Calculated properties

Compound & Symmetry & System & Method & Remark & Substitution energy E$_{sub}$ [eV] \\
\hline
S7 Te1 W4 & Pm, no. 6 & chlorine at the sulfur position (site 7 of 7), 1 in 28 & rVV10 & - & 1.19 \\
VMo2S4 & P-1 & Cr substituting for V, 1 in 4 & PBEsol & - & 0.65 \\
S2 Sb1 & C2/m, no. 12 & tin at the antimony position (site 2 of 2), 1 in 12 & GAM & doubtful: it includes the strain energy of another functional's geometry & 0.34 \\
La4 Po1 Te3 & Pm$\bar{3}$m, no. 221 & bismuth at the polonium position, 1 in 4 & HSE06 & doubtful & 0.25 \\
chalcopyrite CdSiAs2 & I-42d & Ag substituting for Si, 1 in 8 & r2SCAN & - & 2.44 \\
Cu3 O5 Sr2 & Cmmm, no. 65 & nitrogen at the oxygen position (site 2 of 3), 1 in 20 & MACE-MPA-0 (machine-learned potential) & - & 3.63 \\
C3 Hf4 N4 Zr3 & Cm, no. 8 & phosphorus at the carbon position (site 2 of 3), 1 in 9 & HSE06 & - & 1.32 \\
Li3 O12 Sr1 Ta4 & Im$\bar{3}$, no. 204 & zinc at the lithium position, 1 in 6 & PET-OMat-S (machine-learned potential) & - & 3.61 \\
Ag1 Al6 Cu1 & Fm$\bar{3}$m, no. 225 & cobalt at the copper position, 1 in 4 & HSE06 & - & 0.38 \\
SbSI & C2/m & Br substituting for I, 1 in 12 & SevenNet-0+D3(BJ) (machine-learned potential) & - & -0.23 \\
chalcopyrite AgInS2 & I-42d & Zr substituting for Ag, 1 in 10 & MACE-MPA-0 (machine-learned potential) & - & -1.19 \\
C2 Ge3 Si7 & Cm, no. 8 & sulfur at the carbon position (next to 2 Ge and 2 Si), 1 in 6 & TM & doubtful: it includes the strain energy of another functional's geometry & -0.42 \\
In6AlSb7 & I-4m2 & Ga substituting for In (site 1 of 3), 1 in 12 & optPBE-vdW & doubtful: it includes the strain energy of another functional's geometry & -0.06 \\
Al1 Ca1 Cu2 S4 & I$\bar{4}$2m, no. 121 & germanium at the aluminum position, 1 in 4 & PBEsol & - & 1.54 \\
Cd2 S3 Se1 Zn2 & Fmm2, no. 42 & tellurium at the sulfur position (site 2 of 2), 1 in 12 & PBEsol & - & 1.00 \\
O9 Sc4 Sr3 & R3, no. 146 & calcium at the scandium position (site 2 of 4), 1 in 8 & HSE06 & doubtful: it includes the strain energy of another functional's geometry & 4.78 \\
Ag2HgGeSTe3 & Cm & Se substituting for S, 1 in 4 & optB88-vdW & doubtful: it includes the strain energy of another functional's geometry & 0.25 \\
antiperovskite Sm$_{3}$AlC & - & silicon at the aluminum position, 1 in 8 & PET-OMat-S (machine-learned potential) & - & -0.47 \\
Mg1 Zn1 Zr4 & P4/mmm, no. 123 & scandium at the zirconium position (next to 4 Mg and 8 Zr), 1 in 16 & OFR2 & doubtful: it includes the strain energy of another functional's geometry & -0.38 \\
B2 Ta3 & P4/mbm, no. 127 & tellurium at the boron position, 1 in 12 & LDA & doubtful: it includes the strain energy of another functional's geometry & 4.87 \\
Ag2 Ti3 & I4/mmm, no. 139 & zinc at the silver position, 1 in 18 & LDA & doubtful: it includes the strain energy of another functional's geometry & -0.17 \\
B3 Ru2 & P6$_{3}$/mmc, no. 194 & fluorine at the boron position (6-fold site), 1 in 24 & r2SCAN & - & 1.85 \\
MgCN2 & R-3m & Mn substituting for Mg, 1 in 8 & PBEsol & - & 2.72 \\
Cu2 La2 O5 & Pbam, no. 55 & boron at the copper position, 1 in 8 & PBEsol & - & -3.57 \\